{"compound": "La2FeHfS6", "space_group": "Fm-3m", "method": "SevenNet-0 (machine-learned potential)", "lowest optical phonon at the zone centre (negative if imaginary) [cm⁻¹]": -152.9}